[hybrid DFT (HSE06)] BaZn2 [Imma]: D(E) averaged from about 0.4 eV below to about 0.4 eV above E_F = 0.581 states/eV per atom
[hybrid DFT (HSE06)] Ti3Pt2NiGe3 [P3m1], neutral Ti vacancy (next to 6 Ge, 3 Ni and 1 Pt), 36-atom cell, from the pure elements (remark: doubtful: it includes the strain energy of another functional's geometry): defect formation enthalpy ΔH_f = 5.20 eV
[PBEsol+U] monoclinic NiWO4 [P2/c], substitutional Hf impurity at the W site (Hf_W), 1 in every 4 substituted (remark: not the ground state): total magnetic moment per cell = 6 Bohr magnetons, maximum spin magnetic moment on a single atom = 1.678 Bohr magnetons
[DFT (r2SCAN)] YCuSi [P63/mmc], neutral Cu vacancy, 24-atom cell: mean outward relaxation of the nearest neighbours around the defect = 0.014 Å, largest host-atom relaxation distance = 0.043 Å